Calculated properties

Q: What does DFT (r2SCAN) give for Cl diffusion along the coincidence interface of Rh(111) with TiN(001) (matched at 16:11 surface cells, rotated by 4.3°, TiN strained by 2.4% and -0.8%) (remark: this method missed its lab check; an idealized interface)?
A: The migration barrier of the pair of substitutional Cl and a vacancy on Rh sites (along [-101]) is 1.99 eV and the migration barrier of the pair of substitutional Cl and a vacancy on Rh sites (along [1-21]) is 1.99 eV.